Simulation summary

When Sc5AgIn2 (space group Cmmm, #65) is calculated with r2SCAN meta-GGA, the maximum local magnetic moment is 0.54 μB, the magnetisation μ0M is 0.00 T, the magnitude of the spin polarisation of the Fermi-level density of states is 0.00 % and the magnetic energy difference ΔE = E_other − EFM (lowest-energy other order) is -16 meV per magnetic atom.
When BaGdO2F (space group Imma) is calculated with r2SCAN meta-GGA (remark: the magnetic order is undecided), the maximum local magnetic moment is 6.84 μB, the magnetisation μ0M is 0.00 T and the magnetic energy difference ΔE = E_other − EFM (lowest-energy other order) is -1 meV per magnetic atom.
When NiTi7V7O24(PO4) (space group P1) is calculated with r2SCAN+U, the maximum local magnetic moment is 1.67 μB, the magnetisation μ0M is 0.00 T and the magnetic energy difference ΔE = E_other − EFM (lowest-energy other order) is -7 meV per magnetic atom.
When half-Heusler NbCoSb is calculated with r2SCAN meta-GGA, the maximum local magnetic moment is 0.62 μB, the magnetisation μ0M is 0.22 T, the magnitude of the spin polarisation of the Fermi-level density of states is 92 % and the magnetic energy difference ΔE = E_other − EFM (lowest-energy other order) is 21 meV per magnetic atom.
We ran r2SCAN+U on CaFe3O(PO4)3 (space group P2_1/m, #11) (remark: the magnetic order is undecided) and found that its maximum local magnetic moment is 4.02 μB, its magnetisation μ0M is 0.24 T and its magnetic energy difference ΔE = E_other − EFM (lowest-energy other order) is -72 meV per magnetic atom.
When SrRuO4 (space group P-6, #174) is calculated with r2SCAN meta-GGA, the maximum local magnetic moment is 0.80 μB, the magnetisation μ0M is 0.00 T and the magnetic energy difference ΔE = E_other − EFM (lowest-energy other order) is -93 meV per magnetic atom.
We ran r2SCAN+rVV10 on Cu6C5N (space group P3m1, #156) and found that its maximum local magnetic moment is 0.07 μB, its magnetisation μ0M is 0.02 T, its magnitude of the spin polarisation of the Fermi-level density of states is 29 % and its magnetic energy difference ΔE = E_other − EFM (lowest-energy other order) is 4.4 meV per magnetic atom.
When Rb7Pb4O12 (space group P-1, #2) is calculated with r2SCAN meta-GGA (remark: the magnetic order is undecided), the maximum local magnetic moment is 0.72 μB, the magnetisation μ0M is 0.02 T and the magnetic energy difference ΔE = E_other − EFM (lowest-energy other order) is 0.0 meV per magnetic atom.
When CoPt8 (space group Immm, #71) is calculated with r2SCAN meta-GGA, the maximum local magnetic moment is 2.33 μB, the magnetisation μ0M is 0.41 T, the magnitude of the spin polarisation of the Fermi-level density of states is 15 % and the magnetic energy difference ΔE = E_other − EFM (lowest-energy other order) is 20 meV per magnetic atom.
When CuVO2(OH)2 (space group C2/c, #15) is calculated with r2SCAN+rVV10, the maximum local magnetic moment is 0.59 μB, the magnetisation μ0M is 0.00 T and the magnitude of the spin polarisation of the Fermi-level density of states is 0.00 %.
We ran r2SCAN+U on Mo3O8 (space group P2_1/m, #11) and found that its maximum local magnetic moment is 1.08 μB and its magnetisation μ0M is 0.08 T.
We ran r2SCAN+U on Co6O7(OH)5 (space group P2_1/m, #11) and found that its maximum local magnetic moment is 0.43 μB, its magnetisation μ0M is 0.00 T and its magnetic energy difference ΔE = E_other − EFM (lowest-energy other order) is -3 meV per magnetic atom.
We ran HSE06 hybrid DFT on Mn2TiO5 (space group P-1, #2) and found that its maximum local magnetic moment is 3.34 μB, its magnetisation μ0M is 0.00 T and its magnetic energy difference ΔE = E_other − EFM (lowest-energy other order) is -30 meV per magnetic atom.
We ran r2SCAN meta-GGA on Ta4MoFe (space group P4/mmm, #123) and found that its maximum local magnetic moment is 1.64 μB, its magnetisation μ0M is 0.00 T, its magnitude of the spin polarisation of the Fermi-level density of states is 0.00 % and its magnetic energy difference ΔE = E_other − EFM (lowest-energy other order) is -8 meV per magnetic atom.
When Ag9Zr3O16 (space group P-4, #81) is calculated with r2SCAN meta-GGA (remark: the magnetic order is undecided), the maximum local magnetic moment is 0.33 μB, the magnetisation μ0M is 0.10 T, the magnitude of the spin polarisation of the Fermi-level density of states is 59 % and the magnetic energy difference ΔE = E_other − EFM (lowest-energy other order) is 1 meV per magnetic atom.
When Ta6V8Ge3C10As3 (space group Pm, #6) is calculated with r2SCAN meta-GGA (remark: the magnetic order is undecided), the maximum local magnetic moment is 0.33 μB, the magnetisation μ0M is 0.03 T, the magnitude of the spin polarisation of the Fermi-level density of states is 1 % and the magnetic energy difference ΔE = E_other − EFM (lowest-energy other order) is 0.0 meV per magnetic atom.